reaction MoH2Cp2* → MoH2(Cp)* + (Cp)* on Mo(110) precovered with 4.6 H per nm², periodic surface cell of 1.75 square nanometres by rev-vdW-DF2 → breaking Mo-C bond distance at the TS 2.94 angstrom, ν_imag of the transition state (magnitude, slab frozen) 101 cm⁻¹, q_Bader(ads) at the TS -1.45 e, ZPE difference between transition state and initial state 0.00 eV